{"formula": "an extra Ge atom in amorphous Ta4N5", "case": "relaxed from the largest voids, mean over sites", "xc": "PBEsol on r2SCAN geometries", "remark": "the same calculation in r2SCAN missed its lab check; a learned potential made the glass; other atoms move most in some hops; an estimate, as the glass settled further at some sites; some hops end in hardly any well; single hops understate the barrier to diffusion", "E_sol(TS) of the lowest-barrier hop, ref. bulk Ge [eV]": 2.78}
{"formula": "gas-phase reaction Ta(CH₃)Cl₂I₂ + HI → TaCl₂I₃ + CH₄", "xc": "ωB97M-V//ωB97X-D3(BJ)", "remark": "this method missed its lab check on transition metals' reaction enthalpies", "298 K reaction enthalpy [kJ mol⁻¹]": -114.6, "Gibbs free energy of reaction at 100 °C and 1 bar [kJ mol⁻¹]": -102.0, "Gibbs free energy of reaction at 200 °C and 1 bar [kJ mol⁻¹]": -98.4, "Gibbs free energy of reaction at 300 °C and 1 bar [kJ mol⁻¹]": -94.5, "Gibbs free energy of reaction at 400 °C and 1 bar [kJ mol⁻¹]": -90.4}
{"formula": "GaSb", "case": "Mn interstitial (Mnᵢ)", "xc": "HSE06", "remark": "this charge state isn't settled", "nearest-neighbor Mn-Ga distance (charge state +2) [angstrom]": 2.69, "nearest-neighbor Mn-Ga distance (charge state +1) [angstrom]": 2.59}
{"formula": "PtAl₂", "sg": "No. 225", "case": "fluorite structure, (110)[1-10] shear, other stress components relaxed", "xc": "r²SCAN", "remark": "past the peak, where the crystal may have given way; past the first instability in r2SCAN", "shear stress (true) at 43.8% applied shear strain [GPa]": 15.6}
{"formula": "fluorinated m-HfO₂(001) with 7.6 bridging F/nm²", "case": "S atom (bonded to H and C, and to Hf of the surface; donating an H bond to O) of intact adsorbed EtSH, adsorbate coverage of 0.95 per nm²", "xc": "r2SCAN on r2SCAN+rVV10 geometries", "remark": "one of several forms of this termination; the surface is metastable, as it has a lower form", "S Bader charge (ground state) [e]": -0.12, "final-state Bader charge of S, including the core-hole charge [e]": -0.12, "screening electrons gained by the adsorbate with the core hole (Bader count, which overstates charge transfer)": 0.20}
{"formula": "Ga₃AlP₄", "sg": "No. 215", "case": "Zr-on-Ga substitution (Zr_{Ga}), atomically ordered alloy", "xc": "r2SCAN with HSE06 band edges", "remark": "this method missed its lab check on levels", "zero-phonon line for hole capture in charge state 0 [eV]": 1.42, "reorganisation energy λ for hole capture by a centre of charge 0 [eV]": 0.11, "emission FWHM at 300 K for hole capture in charge state 0 [eV]": 0.17}
{"formula": "C on Si's site with added H near the interface of nitrided SiO2 on 4H-SiC(11-20)", "case": "6.8 Å deep in the 4H-SiC, measured from interface 1", "xc": "HSE06", "remark": "one site in one model; the passivant doesn't stay bonded at the defect", "total spin magnetic moment (q = +1) [μ_B]": 0.00}
{"formula": "amorphous InGaZnO4 with 6.9 OH per nm²", "case": "band of the O-H stretch of hydrogen-bonded OH bonded to two Zn (the higher in wavenumber of 2 such; one mode per cell) at the reacting site after the step O-MoO2Cl* + H2O → O-MoO2(OH)* + HCl (earlier: MoO2Cl2 binds at O-H and loses Cl as HCl), 1.2 nm² cell", "xc": "rev-vdW-DF2", "remark": "not checked against measurements; one small patch, and a learned potential made the glass; the product may have lower forms", "IR intensity per cell with the field normal to the surface [km/mol]": 24}
{"formula": "amorphous Ga-Zn mixed oxide with a molar Ga-to-Zn ratio of 2:1", "case": "O atom (bonded to 2 Ga and 1 Zn; 2.34 Å from the defect) at interstitial H (charge +1; as a hydroxyl; nearest metals Zn at 2.4 Å, Ga at 2.4 Å, Ga at 2.6 Å, Zn at 2.6 Å and Ga at 2.8 Å)", "xc": "r²SCAN", "remark": "such values missed their lab check; a learned potential made the glass; includes a lasting rearrangement of the glass", "C_Q(¹⁷O) [MHz]": 5.97, "electric-field-gradient (EFG) asymmetry η": 0.34}
{"formula": "layered hexagonal (held flat) Zn0.67Mg0.33O with In on 12.5% of the cation sites and compensating vacancies on 6.25% of the cation sites", "case": "stress-free, one quasi-random Zn23Mg16In6O48 cell", "xc": "HSE06 on r2SCAN+rVV10 geometries", "remark": "not checked against measurements", "VBO vs. wurtzite phase, anion-site alignment [eV]": 0.17, "conduction band edge position relative to the wurtzite conduction band edge, aligned at the anions [eV]": 0.13}
{"formula": "Ti₂AlN", "sg": "No. 194", "case": "Mg-on-Al substitution (Mg_{Al})", "xc": "optB86b-vdW on r2SCAN geometries", "remark": "not checked against measurements", "solution energy of Mg relative to bulk Mg and bulk Al [eV]": 1.16}
{"formula": "reaction Ru(cymene)(tmm)* → Ru(cyclo[C(CH(CH3)2)CHCHC(CH2)CHCH])(tmm)* + H* on Ru(0001) precovered with 7.5 NH per nm²", "case": "1.59 nm² cell, cymene: p-cymene, tmm: trimethylenemethane", "xc": "r2SCAN+rVV10//rev-vdW-DF2", "remark": "the same calculation in rev-vdW-DF2 missed its lab check on clean surfaces' barriers; the layer has a lower arrangement that the search missed; it binds differently on the clean surface", "transition-state energy relative to that on the clean surface, both referenced to the gas phase [eV]": 1.19}
{"formula": "interphase-boundary diffusion of Pt along coincidence-matched Cu(111)/β-Si₃N₄(0001)", "case": "periodic interface cell with 9:1 surface cells, 0° between the lattices, Si₃N₄ strain -0.3% × -0.3%", "xc": "PBEsol", "remark": "the same calculation in r2SCAN missed its lab check; an idealized interface; may depend on the cell's width", "minimum activation energy over directions, referenced to bulk diffusion [eV]": -0.30, "activation energy in the easiest direction minus the bulk value, plus the segregation energy [eV]": -0.45}
{"formula": "AlI₃ adsorbed on F-precovered (15.1 nm⁻²) Al-terminated Al₃Ta(110)", "case": "cell cross-section 1.4 nm^2", "xc": "rev-vdW-DF2", "remark": "the surface itself rearranges; the layer rearranges into a lower form than its reference; it may split as it lands; the layer has a lower arrangement that the search missed; the search may have missed a lower arrangement of the layer; may include a further rebuilding of the surface", "shortest interfacial I–Al bond, adsorbate I to surface Al [angstrom]": 2.76, "longest intra-adsorbate Al-I bond length [angstrom]": 2.65}
{"formula": "lithium and tantalum co-doped AlN, rocksalt phase, at 12.5% and 12.5% of the cation sites, respectively", "case": "σ = 0, single SQS configuration, Al₃₆Li₆Ta₆N₄₈", "xc": "r²SCAN", "remark": "not checked against measurements", "unit-cell edge length a [angstrom]": 4.121}
{"formula": "surface reaction RuF* → Ru* + F* on the Al/Ru-terminated RuAl(110) surface", "xc": "rev-vdW-DF2", "remark": "this method puts whole depositions too far uphill", "energy change of the surface reaction, each species adsorbed on its own [eV]": 0.22}
{"formula": "amorphous Ga-Zn mixed oxide with a molar Ga-to-Zn ratio of 5:1", "case": "Zn atom (bonded to 4 O; 4.00 Å from the defect) at an O vacancy holding one H (charge -1; as H on metal; the missing O was bonded to 2 Ga and 1 Zn; nearest metals Ga at 1.6 Å, Ga at 1.6 Å, Zn at 2.3 Å, Ga at 2.9 Å and Ga at 3.1 Å)", "xc": "r²SCAN", "remark": "not checked against measurements; a learned potential made the glass; metals trap two of the electrons; without the cell's charged background, about 0.2 eV higher per unit of positive charge; with the core hole its sign may differ", "initial-state ΔBE(Zn 1s) vs. the Zn mean in the defect-free film [eV]": 0.33, "initial-state zinc 1s core-electron binding energy minus that of the same atom without the defect [eV]": -0.05}
{"formula": "rutile SnO₂", "sg": "No. 136", "case": "Ca-on-Sn substitution (Ca_{Sn}), charge -1, spin 1/2, about Cs symmetry, nucleus: Sn with 6 O at 1.99 to 2.08 Å, 4.77 Å from the atom with the most spin", "xc": "r2SCAN on HSE06 geometries", "Voronoi spin population of the atom [electrons]": -0.001}
{"formula": "NiAl(100)-Al surface carrying an atomic O adlayer", "case": "cell cross-section 1.0 nm^2", "xc": "rev-vdW-DF2", "remark": "not checked against measurements; the surface itself rearranges; may be far too high, as forms that rebuild the surface were set aside", "integral formation energy per adsorbate at 8.0 nm⁻², referred to gaseous O₂ [eV]": -4.63}
{"formula": "amorphous multicomponent oxide with In, Ga and Zn cations in a mole ratio of 1:1:4", "case": "O atom (bonded to 2 In and 2 Zn; 4.00 Å from the defect) at an O vacancy holding one H (charge -1; as H on metal; the missing O was bonded to 1 Ga and 2 Zn; nearest metals Ga at 1.6 Å, Zn at 1.7 Å, Zn at 2.3 Å, Zn at 3.1 Å and Zn at 3.2 Å)", "xc": "HSE06 on r2SCAN geometries", "remark": "such values missed their lab check; a learned potential made the glass; metals trap two of the electrons, and in HSE06 such forms are almost never as stable as charge +1", "C_Q(¹⁷O) [MHz]": 3.88}
{"formula": "gaseous SnF2Cl", "case": "name: chlorodifluorotin", "xc": "binary-encounter-Bethe (BEB) theory on G0W0 levels//ωB97X-D3(BJ)", "remark": "not checked against measurements", "total electron-impact ionization cross section Q_ion(100 eV) [Å²]": 8.76, "total electron-impact ionization cross section Q_ion(200 eV) [Å²]": 7.28, "total electron-impact ionization cross section Q_ion(500 eV) [Å²]": 4.46, "total electron-impact ionization cross section Q_ion(1000 eV) [Å²]": 2.75}
{"formula": "S on a Si site at the Si-terminated NiSi₂(111)/N-terminated TiN(111) coincidence interface", "case": "solute on an Si site 1.2 Å from the interface, one per 0.88 nm², 7:12 cell match, 10.9° rotation, TiN strain -2.8% and -2.8%", "xc": "r²SCAN", "remark": "not checked against measurements; an idealized interface, with no sites tried inside the TiN", "solute binding energy relative to a substitutional site in bulk NiSi₂, negative if bound [eV]": -0.74}
{"formula": "α-Al2O3", "sg": "R-3c", "case": "Ga on Al's site next to Si on Al's site, charge 0, spin 1/2, about C3 symmetry, nucleus: Al with 6 O at 1.83 to 2.00 Å, 3.77 Å from the atom with the most spin, mean of 3 alike", "xc": "HSE06", "remark": "this charge is never the stable one; the isotropic part lacks core polarization", "smallest-magnitude principal value of the ²⁷Al hyperfine tensor [MHz]": 6.17, "intermediate-magnitude principal value of the ²⁷Al hyperfine tensor [MHz]": 6.59, "largest-magnitude principal value of the ²⁷Al hyperfine tensor [MHz]": 7.43}
{"formula": "β-Si₃N₄(0001) bearing 6.0 NH₂ groups and 6.0 NH groups per nm²", "case": "reaction N-H* + VOCl3 → N-VOCl2* + HCl (first ligand exchange), periodic surface cell, 1.50 nm²", "xc": "HSE06-D3(BJ)//r2SCAN+rVV10", "remark": "r2SCAN+rVV10 missed its lab check on barriers", "energy barrier measured from the adsorbed state [eV]": 0.48, "E_TS relative to separated reactants [eV]": -0.69, "reverse reaction barrier relative to the adsorbed product state [eV]": 0.40, "overall energy barrier including desorption (largest rise from any state to a later one) [eV]": 0.58}
{"formula": "(101)-oriented alpha-cristobalite SiO₂ with a silanol number of 4.9 OH/nm2 (all single silanols)", "case": "reaction Ga-O-H* + SiMe3(NMe2) → Ga-O-SiMe3* + HNMe2 (next cycle's ligand exchange; following O-H* + GaMe3 → O-GaMe2* + CH4 and then O-GaMe2* + H2O → O-GaMe(OH)* + CH4 and then O-GaMe(OH)* + H2O → O-Ga(OH)2* + CH4; the grafted Ga is bonded to one O and one OH of the surface), slab area 1.63 nm² per cell", "xc": "transition-state theory on RPBE//r2SCAN+rVV10", "remark": "r2SCAN+rVV10 missed its lab check on barriers; a higher saddle may lie on the way; the barrier may be largely the molecule's release from another site; the starting surface has a lower form", "log10(k/s⁻¹) from the adsorbed state at 100 °C": -5.1, "log10(k/s⁻¹) from the adsorbed state at 200 °C": -1.5, "log10(k/s⁻¹) from the adsorbed state at 300 °C": 0.8, "log10(k/s⁻¹) from the adsorbed state at 400 °C": 2.4}
{"formula": "bare rutile TiO2(110)", "case": "ordered monolayer of the carboxylic acid C7H5F9O2 (R-COOH → RCOO* + H*, R = 1H,1H,2H,2H-perfluorohexyl, H* on a surface anion)", "xc": "rev-vdW-DF2", "remark": "not checked against measurements; sensitive to the slab's thickness; a small difference, which magnifies errors; at one density or more, protons moved, so the layer isn't quite the equation's product", "differential reaction energy per molecule from 2.61 to 3.49 molecules/nm² (negative = favorable) [eV]": -1.2}
{"formula": "V_O near the interface of Al₂O₃ with cation-terminated In₀.₅Ga₀.₅As(001)", "case": "0.0 Å into the amorphous Al2O3 from interface 2, the lower cation-terminated (001) face of In0.5Ga0.5As against Al2O3, total charge +1, reaction: H in the O vacancy → the vacancy + H on a nearby anion", "xc": "HISS", "remark": "one path at one site in one model; not checked against measurements", "activation energy of the forward reaction [eV]": 2.05}
{"formula": "TiN/o-HfO₂/TiN stack in short circuit ((001)-oriented Pca2_1 film, Ti-terminated (111) electrodes)", "case": "8 cation planes thick, rock-salt TiN strained to fit the film, abrupt single-domain model, polarization counted from cubic fluorite, with 1/2 F added for each outermost cation at its top interface, polarized away from the top interface", "xc": "RPBE on r2SCAN+rVV10 geometries", "remark": "not checked against measurements", "out-of-plane electric field in the film (negative when opposite to the polarization) [MV/cm]": -0.3}
{"formula": "vitreous WO₃", "case": "reaction W-O + H2 → W-H + H-O of one molecule with one W-O bond, for one 1.69 Å W–O bond taken as typical, the attacked W having 5 O neighbours and the leaving O having 1 W neighbours", "xc": "r2SCAN+rVV10", "remark": "barely checked against measurements; a learned potential made the glass; its cells are open ones, with large voids; probably about 0.2 eV too low, to judge by coupled cluster on molecules; the search is unsure in glasses with a metal; reducing the cations instead may be far more favourable; the attacked bond doesn't fully break", "ΔE‡ (relative to the separated gas molecule and glass) [eV]": 1.74, "E_TS − E(lowest state of the molecule beside the bond) [eV]": 1.82}
{"formula": "reaction PtO(Cp)* → Pt(Cp)* + O* on Pt(111)", "xc": "harmonic transition-state theory on r2SCAN+rVV10//rev-vdW-DF2", "remark": "the same calculation in rev-vdW-DF2 missed its lab check on barriers; an adsorbate's ring lies on the surface, and has nearly left its metal", "log10 of the forward rate coefficient in s⁻¹ at 200 °C": 9.2, "log10 of the forward rate coefficient in s⁻¹ at 300 °C": 9.9, "log10 of the forward rate coefficient in s⁻¹ at 400 °C": 10.5}
{"formula": "aqueous conversion of [Ge(C6H4O2)(H2O)] (trigonal pyramidal, singlet, ligand bound by 2 phenolic O) to [Ge(C6H4O2)] (bent, singlet, ligand bound by 2 phenolic O)", "case": "balanced by liquid water; ligand, in any protonation state: catecholate", "xc": "LC-ωPBE-D3(BJ)/SMD//B3LYP-D4 with no outer waters", "remark": "not checked against measurements", "ΔG° at 25 °C [kJ mol⁻¹]": 9.4}
{"formula": "amorphous In-Ga-Zn oxide (In:Ga:Zn = 10:1:1)", "case": "In atom (bonded to 6 O; 3.49 Å from the defect) at interstitial H (charge -1; as a hydroxyl; nearest metals Ga at 2.5 Å, In at 2.7 Å, In at 2.9 Å, In at 2.9 Å and In at 2.9 Å)", "xc": "r²SCAN", "remark": "not checked against measurements; a learned potential made the glass; metals trap two of the electrons, and in HSE06 such forms are almost never as stable as charge +1; without the cell's charged background, about 0.2 eV higher per unit of positive charge; with the core hole its sign may differ", "initial-state ΔBE(In 1s) vs. the In mean in the defect-free film [eV]": -0.40, "initial-state indium 1s core-electron binding energy minus that of the same atom without the defect [eV]": 0.16}